Computed values

- hexagonal BN (0001) on cubic CoSi$_{2}$ (111): r²SCAN+rVV10 (remark: this method missed its lab check) electronic permittivity of the film along the normal 2.73
- NbSi3 on amorphous ZrO2: r2SCAN (remark: a learned potential made the glass) work function of the parted electrode 4.669 eV, unrelaxed work of separation 1.637 J/m²
- Ca$_{5}$Ge$_{3}$ on Si (111): r2SCAN interface energy 0.39 J/m²
- MgAg on InAlAs$_{2}$ (110): r²SCAN with HSE06 band edges (remark: this method failed its lab check) electron barrier 0.63 eV, hole barrier 0.73 eV